First-principles data

Crystal & Space group & Method & Formation energy from the elements [eV per atom] \\
\hline
RuOCl4 & I4 & HSE06+D3 & -0.50 \\